First-principles data

compound & system & theory & remark & total energy referenced to 0.5 NaCl-type MgO plus 0.5 wurtzite-type ZnO [meV per formula unit] \\
\hline
rocksalt MgO/ZnO (001) superlattice & alternating layers 1 and 1 cation planes thick, mechanically free & PBEsol & not checked against measurements & 95.8 \\